Computed values

C₁₅H₁₈N₄O₃ [#4]
functional: r²SCAN+rVV10
electrons per atom (filled shells, C 2p): 2.8
band centre from the valence band top (filled shells, C 2p): -5.50 eV
electrons per atom (filled shells, H 1s): 0.7
band centre from the valence band top (filled shells, H 1s): -5.61 eV
electrons per atom (filled shells, O 2p): 4.3
band centre from the valence band top (filled shells, O 2p): -4.17 eV

CdC₂O₂N₂H₆I₂ [#2]
functional: r²SCAN+rVV10
electrons per atom (filled shells, Cd 4d): 10
band centre from the valence band top (filled shells, Cd 4d): -7.50 eV
electrons per atom (filled shells, C 2p): 2.1
band centre from the valence band top (filled shells, C 2p): -6.77 eV
electrons per atom (filled shells, O 2p): 4.7
band centre from the valence band top (filled shells, O 2p): -4.17 eV

BaMg₂Si [#129]
functional: r2SCAN meta-GGA
electrons per atom (filled shells, Ba 5p): 6.0
band centre from the Fermi level (filled shells, Ba 5p): -14.03 eV
electrons per atom (filled shells, Si 3p): 4.4
band centre from the Fermi level (filled shells, Si 3p): -2.04 eV

C28H46Ni [P-1]
functional: r²SCAN+rVV10
electrons per atom (filled shells, Ni 3d): 8.5
band centre from the valence band top (filled shells, Ni 3d): -2.50 eV
electrons per atom (filled shells, C 2p): 3.2
band centre from the valence band top (filled shells, C 2p): -6.43 eV
electrons per atom (filled shells, H 1s): 0.6
band centre from the valence band top (filled shells, H 1s): -6.27 eV

RhPtGa₄ [#141]
functional: r2SCAN meta-GGA
electrons per atom (filled shells, Ga 4p): 1.9
band centre from the Fermi level (filled shells, Ga 4p): -3.91 eV

CaRh₂Al₉ [#191]
functional: r2SCAN meta-GGA
electrons per atom (filled shells, Rh 4d): 8.5
band centre from the Fermi level (filled shells, Rh 4d): -4.03 eV
electrons per atom (filled shells, Al 3p): 2.2
band centre from the Fermi level (filled shells, Al 3p): -3.70 eV

Sr₄Nb₂O₉ [#71]
functional: r2SCAN meta-GGA
electrons per atom (filled shells, Nb 4d): 2.6
band centre from the valence band top (filled shells, Nb 4d): -3.48 eV
electrons per atom (filled shells, O 2p): 5.1
band centre from the valence band top (filled shells, O 2p): -1.92 eV

BaPd₆Ga₁₂ [#166]
functional: r2SCAN meta-GGA
electrons per atom (filled shells, Ga 4p): 2.1
band centre from the Fermi level (filled shells, Ga 4p): -3.79 eV

Ca4Cu5Ge3 [Cm]
functional: r2SCAN meta-GGA
electrons per atom (filled shells, Cu 3d): 9.8
band centre from the Fermi level (filled shells, Cu 3d): -3.12 eV
electrons per atom (filled shells, Ge 4s): 1.6
band centre from the Fermi level (filled shells, Ge 4s): -8.68 eV
electrons per atom (filled shells, Ge 4p): 3.8
band centre from the Fermi level (filled shells, Ge 4p): -2.71 eV

MgTi [#129]
functional: r2SCAN meta-GGA
electrons per atom (filled shells, Ti 3d): 3.0
band centre from the Fermi level (filled shells, Ti 3d): -1.41 eV

Ba₄LaTiNb₃O₁₅ [#156]
functional: r2SCAN meta-GGA
electrons per atom (filled shells, Ti 3d): 2.0
band centre from the valence band top (filled shells, Ti 3d): -2.76 eV
electrons per atom (filled shells, Nb 4d): 2.6
band centre from the valence band top (filled shells, Nb 4d): -3.28 eV
electrons per atom (filled shells, O 2p): 5.0
band centre from the valence band top (filled shells, O 2p): -1.88 eV

SrCa2Al4 [Immm]
functional: r2SCAN meta-GGA
electrons per atom (filled shells, Al 3p): 2.7
band centre from the Fermi level (filled shells, Al 3p): -1.82 eV